DFT results

At the PBE0-D3(BJ) level, the gas-phase reaction SnH2(NMe2)2 → SnH(NMe2)2 + H shows a bond dissociation enthalpy at 298 K of 275.6 kJ/mol and a reaction entropy at a temperature of 298 K and a pressure of 1 bar of 123 J/(mol K).

At the optB88-vdW//r2SCAN+rVV10 level, the reaction O-[C3H9Si]* + Hf(OiPr)4 → O-Hf(OiPr)3* + [C3H9Si]OiPr (Hf(OiPr)4 = tetraisopropoxohafnium) at a full inhibitor layer of (dimethylamino)trimethylsilane (bound by SiMe3(NMe2) + H* → SiC3H9* + C2H7N; 2.8 per nm²) on amorphous SiO$_2$ film surface with an areal OH density of 4.1/nm² (1.45 nm² cell) (remark: not checked against measurements; one patch of a glass that a learned potential made; the slab has a lower form) shows a ΔE, separated reactants → adsorbed products of -1.09 eV.

According to ωB97M-V/SMD//B3LYP-D4, the aqueous cleavage of the Si-C bond of Si(OH)3-CH=CH2 (a cluster model of a low-k film, as made or after a plasma) by water (3 further explicit waters, in pure water, direct path with no adduct) (remark: this method missed its lab check) has a relative electronic energy of the pre-reactive complex (separated reactants set to zero) of -40.5 kJ/mol, an electronic energy of the transition state relative to the separated reactants (Si-O forms, Si-C breaks and 4 H transfers) of 119.1 kJ/mol and an electronic energy of the product complex relative to the isolated reactants of -122.4 kJ/mol.

At the GGA-PBEsol level, an α-In2Se3-type monolayer of Ga2S3 (at +2% biaxial strain, uniform polarization reversal at fixed lattice) (remark: not checked against measurements) shows a switching barrier of 94.22 meV per 5-atom cell.

According to transition-state theory on RPBE//r2SCAN+rVV10, the reaction W(CO)6 → W(CO)5* + CO* (dissociative adsorption) on bare W(110) facet (1.13 nm² cell) (remark: r2SCAN+rVV10 missed its lab check on barriers; a barrierless path may exist; a higher saddle may lie on the way; a lower path may exist; the saddle covers only a later part of the step) has a common logarithm of the rate constant in s⁻¹ for going from the path's initial state over the barrier at 100 °C of 9.3, a common logarithm of the rate constant in s⁻¹ for going from the path's initial state over the barrier at 200 °C of 10.1, a common logarithm of the rate constant in s⁻¹ for going from the path's initial state over the barrier at 300 °C of 10.5 and a common logarithm of the rate constant in s⁻¹ for going from the path's initial state over the barrier at 400 °C of 10.9.

According to rev-vdW-DF2, the NH$_3$ adsorbate on the Co/Si-terminated CoSi$_2$(110) facet (remark: this method missed its lab check on binding energies) has an adsorption free energy in the harmonic approximation at 200 °C and 10 Pa of 0.11 eV, an adsorption free energy in the harmonic approximation at 300 °C and 10 Pa of 0.33 eV and an adsorption free energy in the harmonic approximation at 400 °C and 10 Pa of 0.55 eV.

At the r2SCAN meta-GGA level, nitrogen interstitial at the Σ5 (310)[001] symmetric tilt GB in IrAl (CsCl structure type) (one solute atom per 0.85 nm²) (remark: not checked against measurements) shows a ΔW$_{sep}$ per solute atom (Rice-Wang), solute at the most stable site of either fracture surface, negative for embrittlement of -0.57 eV, an areal change in separation energy caused by the solute, for the most favorable site on either fracture surface of -0.11 J m-2 and an E(solute at its most stable site on either fracture surface) − E(solute on an interstitial site in bulk IrAl) of -3.54 eV.

At the r2SCAN+rVV10 level, the reaction MoO2Cl2 → MoOCl2* + O* at a full inhibitor layer of acetylacetone (enol) (bound by Hacac → C5H7O2* + ½ H2; 2.7 per nm²) on bare Co(0001) (1.47 nm² cell) (remark: not checked against measurements; the inhibitors move aside, over an unknown barrier) shows a ΔE, separated reactants → adsorbed products of -1.25 eV.

At the harmonic transition-state theory on r2SCAN+rVV10//rev-vdW-DF2 level, the surface reaction CH$_3$CH$_2$CH$_2$CH_ads → CH$_3$CH$_2$CH$_2$C_ads + H_ads on single-crystal Ru(10$\bar{1}$5) (remark: the same calculation in rev-vdW-DF2 missed its lab check on barriers) shows a log10 k$_f$(200 °C) in s⁻¹ of 12.7, a log10 k$_f$(300 °C) in s⁻¹ of 12.8, a log10 k$_f$(400 °C) in s⁻¹ of 12.9 and a log10 of the site-normalized backward rate constant in s⁻¹ at unit coverages, 300 °C of 4.7.

At the a collision-limit estimate on r2SCAN-D4//PBE0-D3(BJ) level, the gas-phase reaction CH4 → CH3 + H (remark: not checked against measurements) shows a log10 of an upper bound on the high-pressure rate constant in s⁻¹ at 200 °C of -29.2, a log10 of an upper bound on the high-pressure rate constant in s⁻¹ at 300 °C of -21.0 and a log10 of an upper bound on the high-pressure rate constant in s⁻¹ at 400 °C of -15.3.

According to PBE0-D3(BJ), the gas-phase reaction TiH(NEt2)3 → Ti(NEt2)2 + HNEt2 has an absolute wavenumber of the transition state's imaginary normal mode of 1270 cm⁻¹, an internuclear distance of the partially broken Ti-H bond in the activated complex of 1.863 Å, an internuclear distance of the partially broken Ti-N bond in the activated complex of 2.001 Å and a forming N-H bond length in the transition state of 1.317 Å.

At the PBEsol (partly with r2SCAN force constants) + T-matrix and Boltzmann transport level, the $\mathrm{As_{Al}}$ defect in w-aluminum nitride (neutral, 1e20 defects/cm³, averaged over directions) (remark: the same calculation in r2SCAN missed its lab check) shows a LTC at 300 K with the defect modelled solely by its mass difference ΔM of 168 W m⁻¹ K⁻¹ and a κ$_L$ (300 K, defect IFC perturbation only) of 134 W m⁻¹ K⁻¹.

At the harmonic transition-state theory on r2SCAN+rVV10//rev-vdW-DF2 level, the reaction Al(acac)Cl2* → Al(acac)Cl* + Cl* on Al-terminated θ-CuAl2(001) (acac: acetylacetonate) (remark: the same calculation in rev-vdW-DF2 missed its lab check on barriers) shows a reactive sticking coefficient at 300 °C (log10) of 0.0.

At the harmonic transition-state theory on r2SCAN+rVV10//rev-vdW-DF2 level, the reaction CNH2* → NH2* + C* on Si-terminated ZrSi2(021) (axes c < a < b) (remark: the same calculation in rev-vdW-DF2 missed its lab check on barriers) shows a log10 k$_f$(200 °C) in s⁻¹ of 8.4, a log10 k$_f$(300 °C) in s⁻¹ of 9.2, a log10 k$_f$(400 °C) in s⁻¹ of 9.9 and a log10 of the site-normalized backward rate constant in s⁻¹ at unit coverages, 300 °C of -8.0.

According to ωB97X-D3(BJ), gaseous MoCl(NMe2)⁺ (quartet, cation of: chloro(dimethylamido)molybdenum) has an E$_{ZPE}$ of 2.273 eV.

At the HSE06 on r2SCAN+rVV10 geometries level, Ce-doped t-ZrO$_2$ (P42/nmc, 6.25% Ce on cation sites) (clamped to the polar phase's (001) plane at -2% biaxial strain, in its own lowest orientation, one quasi-random Zr30Ce2O64 cell) (remark: the same calculation in r2SCAN+rVV10 missed its lab check) shows an energy relative to the polar orthorhombic Pca2_1 film of 10.9 meV per formula unit.